Relaxed structures from a DFT study of Al on Si's site next to Sc on Si's site in SiC (P63mc)

They can include metastable forms and reference structures, such as a clean host or a free molecule. Learned potentials proposed many of the starting structures, and made any amorphous part.

A periodic cell (AlC200ScSi198, charge -1, net moment 1 μB), relaxed in DD-r2SCAN (15.1% exact exchange):
400
Lattice="15.3472 0 0 -7.6736 13.291 0 0 0 20.0951" pbc="T T T"
Si -0.001 0.001 0.002
Si 12.278 0.001 -0.001
Si -1.535 2.659 0.003
Si 1.533 2.658 0.003
Si 10.743 2.659 -0.001
Si -3.069 5.316 0.002
Si -0.001 5.316 0.003
Si 3.069 5.317 0.002
Si 6.138 5.317 0
Si 9.207 5.317 0
Si -4.606 7.975 0
Si 4.604 7.975 0
Si 7.673 7.975 0
Si -6.14 10.632 0
Si -3.071 10.633 -0.002
Si 6.138 10.633 0
C -0.001 0.001 1.885
C 6.138 0 1.879
C 9.206 -0.001 1.877
C 12.276 -0.001 1.881
C 1.534 2.657 1.885
C 4.606 2.659 1.878
C 7.672 2.659 1.879
C 10.741 2.658 1.881
C 13.811 2.658 1.885
C -3.069 5.316 1.885
C -0.002 5.317 1.885
C 3.069 5.317 1.883
C 6.138 5.317 1.883
C 9.207 5.317 1.883
C -1.537 7.977 1.876
C 1.536 7.977 1.878
C 4.603 7.975 1.883
C 7.672 7.975 1.883
C 10.741 7.975 1.882
C -6.14 10.632 1.882
C -3.071 10.633 1.88
C -0.001 10.633 1.879
C 3.069 10.632 1.879
C 6.138 10.632 1.883
C -4.604 13.288 1.876
Si -0.004 1.774 2.522
Si 3.073 1.769 2.505
Si 6.138 1.772 2.509
Si 9.205 1.771 2.507
Si 12.276 1.772 2.514
Si -1.535 4.427 2.522
Si 1.534 4.43 2.517
Si 4.603 4.43 2.513
Si 7.673 4.43 2.512
Si 10.742 4.43 2.513
Si -3.07 7.09 2.51
Si -0.001 7.094 2.505
Si 3.068 7.089 2.513
Si 6.138 7.089 2.513
Si 9.207 7.088 2.513
Si -4.605 9.747 2.511
Si -1.536 9.748 2.509
Si 1.534 9.748 2.509
Si 4.603 9.747 2.512
Si 7.672 9.747 2.513
Si -6.138 12.405 2.51
Si -3.07 12.405 2.509
Si -0.001 12.405 2.509
Si 3.066 12.404 2.507
Si 6.138 12.405 2.513
C -0.004 1.774 4.412
C 3.081 1.764 4.381
C 6.14 1.77 4.396
C 9.2 1.768 4.392
C 12.27 1.768 4.398
C -1.536 4.427 4.412
C 1.534 4.43 4.401
C 4.603 4.429 4.401
C 7.672 4.43 4.401
C 10.74 4.43 4.399
C -3.07 7.093 4.395
C -0.002 7.104 4.381
C 3.068 7.089 4.401
C 6.137 7.088 4.402
C 9.207 7.089 4.402
C -4.605 9.747 4.399
C 1.533 9.75 4.396
C 4.602 9.747 4.401
C 7.672 9.747 4.402
C -1.537 9.75 4.397
C -6.136 12.403 4.395
C -3.068 12.403 4.397
C -0.003 12.404 4.397
C 3.062 12.401 4.392
C 6.137 12.404 4.399
Si 6.138 -0.001 5.02
Si 1.552 2.648 5.022
Si 4.606 2.654 5.02
Si 7.671 2.656 5.021
Si 10.732 2.653 5.016
Si -3.069 5.321 5.02
Si -0.001 5.337 5.022
Si 3.065 5.315 5.026
Si 6.137 5.315 5.024
Si 9.208 5.315 5.025
Si -4.604 7.976 5.022
Si -1.536 7.979 5.021
Si 1.531 7.98 5.02
Si 4.601 7.975 5.024
Si 7.673 7.975 5.024
Si -6.138 10.633 5.022
Si -3.07 10.633 5.022
Si -0.002 10.634 5.02
Si 3.065 10.633 5.021
Si 6.137 10.634 5.025
Si -7.67 13.29 5.02
Si -4.601 13.289 5.021
Si 1.531 13.289 5.019
Si 4.594 13.285 5.016
Si 13.798 2.651 5.061
C 1.625 2.608 6.866
C 13.731 2.612 6.946
C 4.623 2.655 6.902
C 7.668 2.656 6.902
C 10.707 2.651 6.887
C -3.074 5.331 6.892
C 3.068 5.316 6.909
C 6.138 5.316 6.907
C 9.205 5.317 6.909
C 0.001 5.421 6.866
C -4.607 7.979 6.904
C -1.545 7.992 6.905
C 1.541 7.994 6.902
C 4.603 7.975 6.907
C 7.672 7.975 6.907
C -6.137 10.629 6.904
C -3.071 10.633 6.905
C -0.003 10.635 6.904
C 3.064 10.63 6.902
C 6.137 10.631 6.909
C -7.664 13.281 6.892
C -4.595 13.274 6.905
C -1.535 13.288 6.904
C 1.527 13.287 6.902
C 4.579 13.264 6.887
Si 13.794 0.83 7.52
Si 1.546 0.887 7.521
Si 4.605 0.883 7.531
Si 7.671 0.885 7.533
Si 10.737 0.884 7.527
Si 3.08 3.53 7.521
Si 6.141 3.541 7.533
Si 9.194 3.541 7.536
Al 0.033 3.564 7.452
Si 12.219 3.557 7.52
Si -1.529 6.213 7.521
Si 1.527 6.22 7.521
Si 4.601 6.201 7.534
Si 7.672 6.203 7.536
Si 10.742 6.208 7.536
Si -3.073 8.866 7.533
Si -0.003 8.864 7.531
Si 3.068 8.866 7.533
Si 6.138 8.86 7.536
Si 9.208 8.861 7.535
Si -4.602 11.514 7.533
Si -1.537 11.518 7.533
Si 1.532 11.518 7.533
Si 4.593 11.51 7.536
Si 7.677 11.516 7.536
C 13.806 0.667 9.353
C 1.534 0.882 9.425
C 4.605 0.882 9.426
C 7.668 0.884 9.425
C 10.739 0.884 9.42
C 3.113 3.548 9.421
C 6.137 3.545 9.425
C 9.165 3.543 9.426
C 12.084 3.649 9.353
C 0.314 3.726 9.407
C -1.539 6.204 9.425
C 1.559 6.24 9.421
C 4.608 6.205 9.426
C 7.668 6.205 9.426
C 10.722 6.238 9.427
C -3.073 8.865 9.426
C -0.004 8.864 9.426
C 3.069 8.86 9.425
C 6.138 8.856 9.426
C 9.206 8.86 9.425
C -4.603 11.515 9.426
C -1.537 11.518 9.425
C 1.529 11.517 9.425
C 4.58 11.483 9.426
C 7.693 11.484 9.427
Sc -1.475 2.693 9.878
Si 9.208 0 10.043
Si 7.66 2.656 10.048
Si 10.712 2.67 10.037
Si 3.077 5.321 10.043
Si 6.139 5.317 10.045
Si 9.202 5.318 10.042
Si 12.243 5.333 10.038
Si -1.54 7.979 10.047
Si 4.603 7.975 10.045
Si 7.672 7.975 10.045
Si 10.734 7.986 10.048
Si -3.07 10.633 10.047
Si -0.003 10.635 10.046
Si 3.06 10.623 10.048
Si 6.136 10.628 10.042
Si 9.214 10.621 10.048
Si -4.604 13.285 10.047
Si -1.535 13.288 10.046
Si 4.598 13.259 10.037
Si 7.67 13.254 10.038
Si 1.617 2.639 10.085
Si 4.623 2.652 10.05
Si 0.024 5.398 10.085
Si 1.538 7.995 10.05
C 6.139 -0.001 11.933
C 9.208 0 11.93
C 12.276 -0.001 11.929
C 4.609 2.655 11.936
C 7.671 2.656 11.934
C 10.741 2.659 11.929
C -3.072 5.321 11.932
C 3.07 5.317 11.931
C 6.138 5.316 11.931
C 9.207 5.317 11.93
C -4.605 7.979 11.934
C -1.536 7.979 11.935
C 1.534 7.982 11.936
C 4.603 7.975 11.931
C 7.673 7.975 11.931
C -6.136 10.631 11.934
C -3.069 10.634 11.933
C -0.001 10.634 11.933
C 3.066 10.633 11.934
C 6.138 10.632 11.93
C -7.672 13.288 11.932
C -4.602 13.289 11.935
C -1.524 2.665 12.046
C 1.552 2.651 11.957
C 0.001 5.336 11.957
Si -0.007 1.774 12.575
Si 3.078 1.766 12.575
Si 6.142 1.771 12.564
Si 9.212 1.774 12.558
Si 12.292 1.781 12.559
Si -1.537 4.424 12.575
Si 1.536 4.432 12.566
Si 4.605 4.429 12.559
Si 7.675 4.43 12.558
Si 10.745 4.429 12.556
Si -3.071 7.088 12.56
Si -0.001 7.1 12.575
Si 3.068 7.091 12.559
Si 6.138 7.089 12.558
Si 9.208 7.088 12.558
Si -4.604 9.747 12.563
Si -1.536 9.749 12.561
Si 4.603 9.749 12.558
Si 7.673 9.748 12.558
Si 1.534 9.751 12.564
Si -6.141 12.405 12.56
Si -3.069 12.404 12.561
Si 0.001 12.407 12.559
Si 3.072 12.409 12.558
Si 6.138 12.409 12.556
C 7.674 4.431 14.45
C 6.138 7.089 14.449
C 4.604 9.748 14.45
C 0.013 1.765 14.47
C 3.076 1.77 14.462
C 6.14 1.772 14.454
C 9.207 1.772 14.451
C 12.268 1.767 14.461
C -1.535 4.447 14.47
C 1.534 4.431 14.457
C 4.604 4.43 14.451
C 10.744 4.431 14.452
C -3.07 7.092 14.453
C 0.001 7.097 14.462
C 3.069 7.089 14.451
C 9.208 7.089 14.45
C -4.604 9.748 14.453
C -1.535 9.749 14.452
C 1.534 9.749 14.454
C 7.673 9.747 14.45
C -6.137 12.404 14.453
C -3.068 12.405 14.452
C 0 12.406 14.45
C 3.068 12.405 14.451
C 6.139 12.407 14.452
Si 0.002 -0.001 15.077
Si 6.14 0 15.071
Si 9.209 0.001 15.069
Si 12.276 0.002 15.073
Si -1.535 2.659 15.062
Si 1.537 2.656 15.079
Si 4.607 2.658 15.075
Si 7.675 2.658 15.07
Si 10.743 2.657 15.073
Si -3.07 5.32 15.076
Si -0.001 5.321 15.079
Si 3.069 5.317 15.073
Si 6.139 5.317 15.069
Si 9.21 5.316 15.069
Si -4.605 7.975 15.071
Si -1.537 7.977 15.075
Si 1.536 7.978 15.075
Si 4.604 7.976 15.069
Si 7.673 7.975 15.069
Si -6.139 10.633 15.071
Si -3.07 10.633 15.072
Si 0 10.635 15.071
Si 3.07 10.635 15.07
Si 6.139 10.636 15.069
Si -4.603 13.289 15.075
C 3.069 -0.001 16.958
C 6.139 0 16.955
C 9.208 0.001 16.955
C 12.278 -0.001 16.958
C -1.535 2.659 16.955
C 1.537 2.66 16.962
C 4.605 2.66 16.958
C 7.674 2.659 16.955
C 10.741 2.66 16.958
C -3.072 5.319 16.961
C 0.002 5.319 16.962
C 3.07 5.318 16.957
C 6.139 5.317 16.954
C 9.208 5.317 16.955
C -4.606 7.975 16.956
C -1.536 7.976 16.958
C 1.536 7.976 16.958
C 4.604 7.975 16.954
C 7.673 7.975 16.954
C -6.14 10.633 16.956
C -3.07 10.633 16.956
C 0 10.634 16.955
C 3.07 10.634 16.955
C 6.139 10.633 16.955
C -7.674 13.289 16.961
Si 1.534 0.886 17.586
Si 4.604 0.887 17.584
Si 7.674 0.887 17.582
Si 10.744 0.887 17.583
Si 13.812 0.888 17.584
Si -0.001 3.544 17.585
Si 3.07 3.546 17.587
Si 6.14 3.546 17.583
Si 9.209 3.545 17.584
Si 12.279 3.544 17.584
Si -1.535 6.202 17.586
Si 1.535 6.203 17.587
Si 4.604 6.203 17.584
Si 7.673 6.203 17.583
Si 10.742 6.203 17.586
Si -3.071 8.861 17.584
Si 0 8.862 17.584
Si 3.071 8.862 17.583
Si 6.139 8.861 17.583
Si 9.207 8.861 17.583
Si -4.605 11.518 17.584
Si -1.535 11.519 17.583
Si 1.535 11.52 17.582
Si 4.605 11.52 17.584
Si 7.673 11.519 17.586
C 1.534 0.886 19.475
C 4.604 0.887 19.472
C 7.673 0.887 19.471
C 10.742 0.886 19.473
C 13.812 0.887 19.475
C -0.001 3.544 19.476
C 3.069 3.545 19.476
C 6.139 3.546 19.472
C 9.207 3.545 19.473
C 12.278 3.545 19.475
C -1.535 6.203 19.475
C 1.535 6.203 19.476
C 4.604 6.203 19.474
C 7.673 6.203 19.473
C 10.742 6.203 19.476
C -3.072 8.861 19.472
C 0 8.861 19.472
C 3.07 8.861 19.472
C 6.138 8.861 19.473
C 9.207 8.861 19.473
C -4.605 11.518 19.472
C -1.536 11.519 19.472
C 1.534 11.519 19.471
C 4.604 11.519 19.474
C 7.673 11.519 19.476
Si 3.069 -0.001 20.092
Si 6.138 0.001 20.093
Si 9.208 0 20.092
Si 4.605 2.66 20.093
Si 7.673 2.659 20.093
Si -1.536 7.976 20.092
Si 1.536 7.976 20.093
Si 0 10.633 20.093
Si 3.07 10.633 20.093

A periodic cell (AlC200ScSi198, charge -2), relaxed in DD-r2SCAN (15.1% exact exchange):
400
Lattice="15.3472 0 0 -7.6736 13.291 0 0 0 20.0951" pbc="T T T"
Si 3.069 0.001 0.002
Si 6.139 0.001 0.002
Si 9.209 0.001 0.002
Si -1.535 2.656 0.032
Si 4.605 2.66 0
Si 7.673 2.66 0
Si 3.071 5.316 0
Si 6.139 5.316 0
Si 9.207 5.316 0
Si -1.535 7.972 0.003
Si 1.536 7.973 0
Si 4.604 7.973 0
Si 7.673 7.974 0
Si 10.741 7.973 0
Si -3.07 10.632 0.002
Si 0 10.632 0.002
Si 3.07 10.629 -0.002
Si 6.139 10.63 0
Si 9.207 10.629 -0.002
C 3.071 0 1.881
C 6.139 0 1.882
C 9.206 0 1.881
C 1.55 2.663 1.863
C 4.608 2.659 1.88
C 7.669 2.659 1.88
C 10.727 2.663 1.863
C 13.812 2.655 1.931
C 0.012 5.325 1.864
C 3.072 5.317 1.881
C 6.139 5.317 1.882
C 9.205 5.317 1.881
C 12.265 5.325 1.864
C -1.535 7.973 1.885
C 1.537 7.975 1.879
C 4.605 7.973 1.882
C 7.673 7.973 1.882
C 10.74 7.975 1.879
C -3.07 10.631 1.882
C 0 10.631 1.882
C 3.068 10.625 1.875
C 6.139 10.628 1.879
C 9.209 10.625 1.875
C 4.6 13.272 1.861
C 7.677 13.272 1.861
Si 0.043 1.744 2.513
Si 12.234 1.744 2.513
Si 3.074 1.774 2.518
Si 6.139 1.774 2.514
Si 9.203 1.774 2.518
Si 1.533 4.428 2.511
Si 4.604 4.43 2.514
Si 7.673 4.43 2.514
Si 10.744 4.428 2.511
Si -1.535 4.476 2.513
Si -3.075 7.089 2.518
Si 0.005 7.089 2.518
Si 3.07 7.088 2.514
Si 6.139 7.088 2.514
Si 9.208 7.088 2.514
Si -4.606 9.744 2.513
Si -1.535 9.745 2.515
Si 1.536 9.744 2.513
Si 4.604 9.746 2.514
Si 7.673 9.746 2.514
Si -6.135 12.395 2.513
Si -3.07 12.404 2.514
Si 0 12.404 2.514
Si 3.065 12.395 2.513
Si 6.139 12.405 2.513
C 0.212 1.646 4.321
C 12.065 1.646 4.321
C -1.535 4.664 4.324
C 3.116 1.773 4.404
C 6.139 1.771 4.402
C 9.161 1.773 4.404
C 1.534 4.429 4.399
C 4.607 4.432 4.403
C 7.67 4.432 4.403
C 10.743 4.429 4.399
C -3.093 7.125 4.403
C 0.023 7.125 4.403
C 3.072 7.089 4.403
C 6.139 7.088 4.402
C 9.205 7.089 4.403
C -4.602 9.743 4.399
C -1.535 9.75 4.401
C 1.532 9.743 4.399
C 4.603 9.742 4.402
C 7.674 9.742 4.402
C -6.106 12.357 4.388
C -3.063 12.401 4.4
C -0.007 12.401 4.4
C 3.036 12.357 4.388
C 6.139 12.404 4.397
Si 6.139 -0.001 5.023
Si 1.565 2.637 5.018
Si 10.712 2.637 5.018
Sc 13.812 2.647 4.952
Si 4.618 2.658 5.027
Si 7.659 2.658 5.027
Si 3.065 5.314 5.024
Si 6.139 5.318 5.024
Si 9.212 5.314 5.024
Si -3.069 5.351 5.019
Si -0.001 5.351 5.019
Si -4.611 7.986 5.027
Si -1.535 7.978 5.021
Si 1.541 7.986 5.027
Si 4.605 7.975 5.025
Si 7.672 7.975 5.025
Si -6.129 10.619 5.025
Si -3.07 10.632 5.022
Si 0 10.632 5.022
Si 3.059 10.619 5.025
Si 6.139 10.64 5.025
Si -7.628 13.261 5.021
Si -4.599 13.285 5.02
Si 1.529 13.286 5.02
Si 4.558 13.261 5.021
C 3.086 0 6.907
C 6.139 0.001 6.908
C 9.191 0 6.907
C 1.538 2.66 6.91
C 4.609 2.662 6.912
C 7.668 2.662 6.912
C 10.74 2.66 6.91
C -3.083 5.34 6.911
C 0.013 5.34 6.911
C 3.071 5.318 6.91
C 6.139 5.318 6.91
C 9.206 5.318 6.91
C -1.535 7.979 6.908
C 1.539 7.979 6.912
C 4.605 7.974 6.91
C 7.672 7.974 6.91
C 10.738 7.979 6.912
C -3.068 10.632 6.907
C -0.002 10.632 6.907
C 3.061 10.615 6.91
C 6.139 10.634 6.908
C 9.216 10.615 6.91
C -7.599 13.246 6.875
C 4.529 13.246 6.875
C -1.535 2.754 7.048
Si 1.53 0.876 7.523
Si 4.606 0.886 7.533
Si 7.671 0.886 7.533
Si 10.747 0.876 7.523
Al 13.812 0.889 7.55
Si 3.063 3.541 7.534
Si 6.139 3.546 7.539
Si 9.214 3.541 7.534
Si -0.016 3.556 7.55
Si 12.293 3.556 7.55
Si -1.535 6.201 7.532
Si 1.534 6.208 7.536
Si 4.603 6.203 7.535
Si 7.674 6.203 7.535
Si 10.743 6.208 7.536
Si -3.07 8.86 7.533
Si 0 8.86 7.533
Si 3.068 8.86 7.538
Si 6.139 8.868 7.534
Si 9.209 8.86 7.538
Si -4.605 11.52 7.531
Si -1.535 11.52 7.532
Si 1.535 11.52 7.531
Si 4.592 11.53 7.524
Si 7.685 11.53 7.524
C 1.533 0.887 9.429
C 4.605 0.887 9.428
C 7.673 0.887 9.428
C 10.744 0.887 9.429
C 3.073 3.547 9.43
C 6.139 3.546 9.431
C 9.204 3.547 9.43
C -1.535 6.203 9.431
C 1.538 6.209 9.431
C 4.605 6.204 9.428
C 7.672 6.204 9.428
C 10.739 6.209 9.431
C -3.07 8.862 9.427
C 0 8.862 9.427
C 3.07 8.862 9.431
C 6.139 8.862 9.427
C 9.207 8.862 9.431
C -4.604 11.52 9.426
C -1.535 11.52 9.426
C 1.534 11.52 9.426
C 4.602 11.521 9.427
C 7.675 11.521 9.427
C 13.812 0.877 9.533
C 0.019 3.559 9.455
C 12.258 3.559 9.455
Si 3.063 0.004 10.043
Si 6.139 0.002 10.044
Si 9.215 0.004 10.043
Si 1.534 2.66 10.049
Si 4.603 2.66 10.045
Si 7.674 2.66 10.045
Si 10.743 2.66 10.049
Si 13.812 2.652 10.038
Si 3.069 5.317 10.045
Si 6.139 5.318 10.046
Si 9.209 5.317 10.045
Si -4.606 7.976 10.046
Si -1.535 7.972 10.045
Si 1.536 7.976 10.046
Si 4.605 7.978 10.045
Si 7.672 7.978 10.045
Si -6.143 10.638 10.044
Si -3.071 10.635 10.043
Si 0.001 10.635 10.043
Si 3.074 10.638 10.044
Si 6.139 10.641 10.039
Si 12.289 0.007 10.058
Si 15.335 0.007 10.058
Si 0.003 5.316 10.053
Si 12.274 5.316 10.053
C 3.071 0 11.934
C 6.139 0 11.932
C 9.206 0 11.934
C -1.535 2.67 11.945
C 1.538 2.657 11.94
C 4.604 2.658 11.933
C 7.673 2.658 11.933
C 10.739 2.657 11.94
C -3.07 5.324 11.942
C 0 5.324 11.942
C 3.069 5.318 11.933
C 6.139 5.318 11.933
C 9.208 5.318 11.933
C -4.604 7.977 11.934
C -1.535 7.977 11.934
C 1.534 7.977 11.934
C 4.604 7.976 11.932
C 7.673 7.976 11.932
C -6.137 10.634 11.934
C -3.069 10.634 11.932
C -0.001 10.634 11.932
C 3.067 10.634 11.934
C 6.139 10.635 11.931
C -7.663 13.286 11.952
C 4.593 13.286 11.952
Si -0.003 1.774 12.56
Si 3.068 1.772 12.561
Si 6.139 1.773 12.558
Si 9.209 1.772 12.561
Si 12.281 1.774 12.56
Si -1.535 4.432 12.565
Si 1.533 4.43 12.56
Si 4.603 4.431 12.558
Si 7.674 4.431 12.558
Si 10.744 4.43 12.56
Si -3.069 7.091 12.562
Si -0.001 7.091 12.562
Si 3.069 7.09 12.558
Si 6.139 7.09 12.558
Si 9.208 7.09 12.558
Si -4.605 9.749 12.558
Si -1.535 9.748 12.558
Si 1.535 9.749 12.558
Si 4.604 9.75 12.556
Si 7.673 9.75 12.556
Si -6.137 12.406 12.566
Si -3.07 12.406 12.558
Si 0 12.406 12.558
Si 3.067 12.406 12.566
Si 6.139 12.41 12.561
C 6.139 1.772 14.45
C 4.604 4.431 14.449
C 7.673 4.431 14.449
C 3.069 7.09 14.449
C 6.139 7.089 14.449
C 9.208 7.09 14.449
C 4.603 9.748 14.449
C 7.674 9.748 14.449
C 0 1.773 14.456
C 3.07 1.772 14.453
C 9.207 1.772 14.453
C 12.277 1.773 14.456
C -1.535 4.434 14.458
C 1.535 4.431 14.453
C 10.743 4.431 14.453
C -3.07 7.091 14.454
C 0 7.091 14.454
C -4.603 9.748 14.45
C -1.535 9.748 14.45
C 1.533 9.748 14.45
C -6.135 12.404 14.458
C -3.069 12.405 14.45
C -0.001 12.405 14.45
C 3.065 12.404 14.458
C 6.139 12.405 14.455
Si 0 0.001 15.072
Si 3.07 0 15.073
Si 6.139 0 15.07
Si 9.207 0 15.073
Si 12.277 0.001 15.072
Si -1.535 2.66 15.073
Si 1.533 2.658 15.072
Si 4.604 2.658 15.07
Si 7.673 2.658 15.07
Si 10.744 2.658 15.072
Si -3.069 5.317 15.073
Si -0.001 5.317 15.073
Si 3.069 5.317 15.069
Si 6.139 5.317 15.069
Si 9.208 5.317 15.069
Si -4.604 7.976 15.07
Si -1.535 7.976 15.072
Si 1.534 7.976 15.07
Si 4.604 7.976 15.068
Si 7.674 7.976 15.068
Si -6.138 10.633 15.071
Si -3.069 10.634 15.07
Si -0.001 10.634 15.07
Si 3.068 10.633 15.071
Si 6.139 10.634 15.069
C -0.001 0 16.956
C 3.071 0 16.956
C 6.139 0 16.955
C 9.206 0 16.956
C 12.278 0 16.956
C -1.535 2.658 16.957
C 1.535 2.659 16.956
C 4.605 2.658 16.953
C 7.672 2.658 16.953
C 10.743 2.659 16.956
C -3.071 5.316 16.957
C 0.001 5.316 16.957
C 3.071 5.317 16.951
C 6.139 5.317 16.953
C 9.207 5.317 16.951
C -4.605 7.975 16.953
C -1.535 7.976 16.955
C 1.535 7.975 16.953
C 4.604 7.974 16.952
C 7.673 7.974 16.952
C -6.138 10.631 16.954
C -3.069 10.633 16.955
C -0.001 10.633 16.955
C 3.068 10.631 16.954
C 6.139 10.631 16.951
Si 1.535 0.886 17.585
Si 4.604 0.886 17.585
Si 7.673 0.886 17.585
Si 10.742 0.886 17.585
Si 13.812 0.888 17.589
Si -0.003 3.543 17.59
Si 3.071 3.545 17.581
Si 6.139 3.545 17.583
Si 9.207 3.545 17.581
Si 12.28 3.543 17.59
Si -1.535 6.203 17.585
Si 1.536 6.203 17.582
Si 4.604 6.203 17.583
Si 7.673 6.203 17.583
Si 10.741 6.203 17.582
Si -3.07 8.86 17.585
Si 0 8.86 17.585
Si 3.07 8.86 17.583
Si 6.139 8.86 17.583
Si 9.208 8.86 17.583
Si -4.605 11.519 17.585
Si -1.535 11.519 17.585
Si 1.535 11.519 17.585
Si 4.604 11.517 17.581
Si 7.673 11.517 17.581
C 1.536 0.885 19.469
C 4.605 0.887 19.472
C 7.673 0.887 19.472
C 10.741 0.885 19.469
C 13.812 0.887 19.477
C -0.002 3.542 19.478
C 3.074 3.547 19.466
C 6.139 3.545 19.47
C 9.204 3.547 19.466
C 12.279 3.542 19.478
C -1.535 6.203 19.47
C 1.539 6.204 19.466
C 4.605 6.202 19.471
C 7.672 6.202 19.471
C 10.738 6.204 19.466
C -3.07 8.86 19.473
C 0 8.86 19.473
C 3.07 8.858 19.469
C 6.139 8.858 19.471
C 9.207 8.858 19.469
C -4.604 11.518 19.472
C -1.535 11.519 19.473
C 1.534 11.518 19.472
C 4.604 11.513 19.465
C 7.673 11.513 19.465
Si 1.54 2.66 20.091
Si 10.737 2.66 20.091
Si 0.005 5.318 20.092
Si 12.272 5.318 20.092
Si 4.604 13.284 20.091
Si 7.673 13.284 20.091
